DFT results

Compound, Space group, Case, Theory, Remark, Minimum distance from Ti to its nearest neighbors [Å], Distance from titanium to the furthest atom in its first coordination sphere [Å]
ordered Hf0.5Ti0.5Br3, "P-31m, #162", "+4.5% biaxial strain in (11-20), no Poisson relaxation", r2SCAN+D3(BJ), "doubtful: the run may have ended in a false, metastable or unconverged electronic or spin state", 2.632, 2.636